compound & symmetry & case & method & average volume per atom [Å³/atom] \\
\hline
VTiHfN3 & No. 107 & -1.2% equibiaxial strain in (001) & PET-OMat-S (machine-learned potential) & 10.1 \\